Computed values

Q: What does ωB97X-D3(BJ) give for gaseous WCl5(NEt2)⁺ (doublet, cation of: pentachloro(diethylamido)tungsten) (remark: the ion is at best metastable)?
A: The Hirshfeld charge on the W atom is 0.62 e, the least positive Hirshfeld charge on one Cl atom is -0.01 e, the most positive Hirshfeld charge on one Cl atom is 0.05 e, the Hirshfeld charge on the diethylamido ligand is 0.37 e, the Hirshfeld spin population on the W atom is -0.01 and the lowest Hirshfeld spin population on one Cl atom is -0.01.